Ag_Ni at the Σ5 (310)[001] STGB of CsCl-type NiAl (one solute atom per 0.78 nm²) was studied in RPBE (remark: not checked against measurements), where its segregation energy from a substitutional site in bulk NiAl (negative if bound) (most stable site) equals -0.71 eV.